Q: What does r2SCAN give for Bi2InS4I(010) surface [C2/m] (5.9 Å thin film)?
A: The surface energy per unit area is 0.5 J/m^2.

Q: What does LDA give for CaIrO4 [P21/c]?
A: The magnetic moment per atom is 0.0 μB/atom.

Q: What does optB88-vdW give for Pt2Al3 [P-3m1]?
A: The N(E) within ~0.4 eV of EF is 0.195 states/eV per atom.

Task: estimate the BLYP result for the point defect Ir_Si in davemaoite (CaSiO3) [Pm-3m] (on 1 of 7 sublattice sites).
Answer: total magnetic moment per cell 1 μ_B and maximum atom-resolved spin moment 0.510 μ_B

Q: What does LDA give for stannite CuZn2InS4(100) surface [I-42m] (13.6 Å thin film) (remark: doubtful: it includes the strain energy of another functional's geometry)?
A: The surface energy per unit area is 1.2 J/m^2.

Task: estimate the rMS-RPBEl result for a (010) slab of Ru2CuAl3 (roughly 12 Å in thickness, a {110} face of the cubic parent, outermost ruthenium substituted with cobalt).
Answer: calculated band gap 0.0 eV

Q: What does PBEsol give for Nb5Si3 [P63/mcm]?
A: The N(E) within ~0.4 eV of EF is 0.705 states/eV per atom.

Q: What does PBEsol give for Sr2CaO3 [P-3m1]?
A: The orientationally averaged effective hole mass (harmonic average) is 0.820 mₑ, the Hill shear modulus is 63.48 GPa, the Young's modulus E in the Hill approximation is 157.1 GPa, the stiffness matrix element C11 is 179.5 GPa and the stiffness matrix element C12 is 57.94 GPa.

Task: estimate the rMS-RPBEl result for the point defect C_N^0 (site 2 of 2) in Hf7TiC6N2 [Cm] (32 atoms per supercell, pure elements as reference) (remark: doubtful: it includes the strain energy of another functional's geometry).
Answer: formation energy 1.5 eV

Q: What does HSE06 give for Ta4TiNb4 [Fmmm]?
A: The calculated band gap is 0.0 eV.

Task: estimate the EV93 result for Ti3Pd5 [P4/mmm].
Answer: N(E) within ~0.4 eV of EF 0.790 states/eV per atom

Q: What does HSE06 give for the (110) surface of FeGaAl [I4mm] (10.7 Å film)?
A: The magnetic moment per atom is 0.6 μB/atom.

Q: What does r2SCAN give for the point defect V_Te^0 in MgZnSeTe [R3m] (simulation box of 28 atoms)?
A: The mean outward relaxation of the nearest neighbours around the defect is -0.280 Å and the max. displacement of host atoms is 0.591 Å.

Q: What does MS0 give for TaMoS3Te [P2/m]?
A: The N(E) within ~0.4 eV of EF is 0.441 states/eV per atom.

Q: What does HSE06+D3 give for a 2D sheet of CuF3 [C2/m] (1-layer slab)?
A: The conduction band minimum below the vacuum level is 8.1 eV.

Task: estimate the r²SCAN+SOC result for the point defect La_Sr (15-fold site) in Sr3PtSn3 [P-1] (on 1 of 12 sublattice sites) (remark: doubtful: the average over energy may be far from the value at the Fermi level itself, and can even change the other way).
Answer: N(E) within ~0.4 eV of EF 0.388 states/eV per atom

Task: estimate the PBEsol result for the point defect Ti_Mo^0 (site 2 of 3) in Hf2TiMo3N6 [P1] (simulation box of 36 atoms).
Answer: N(E) within ~0.4 eV of EF 0.312 states/eV per atom

Task: estimate the BLYP+D3 result for the point defect V_P^0 (site 2 of 6) in In8P6AsSb [Pm] (simulation box of 32 atoms).
Answer: calculated E_gap (HOMO-LUMO) 0.000 eV

Task: estimate the r2SCAN result for the point defect Fe_Zn (4-fold site) in tetragonal Zn2TiO4 (on 1 of 8 sublattice sites).
Answer: total magnetic moment per cell 4 μ_B and maximum atom-resolved spin moment 3.446 μ_B

Task: estimate the MACE-MPA-0 (machine-learned potential) result for Ni2CuAl4(11-20) surface [R-3m] (8.1 Å thin film).
Answer: surface energy per unit area 1.4 J/m^2

Task: estimate the PBEsol result for Fe2B(100) surface [I4/mcm] (10.0 Å thin film).
Answer: surface energy per unit area 3.8 J/m^2

Task: estimate the r²SCAN+D3(BJ) result for ThOI2 [R3m].
Answer: lattice constant a 4.034 Å and cell length c 24.66 Å

Q: What does HSE12s give for Fe substituting for Si in BaSi2 [P6/mmm] (1 in 24)?
A: The N(E) within ~0.4 eV of EF is 0.398 states/eV per atom, the spin polarisation of the electronic states near the Fermi level is -4.24 %, the total magnetic moment per cell is 3.245 μ_B and the maximum atom-resolved spin moment is 3.475 μ_B.

Q: What does r²SCAN+SOC give for LaBiTe [Pnma]?
A: The formation energy from the elements is -1.4 eV/atom.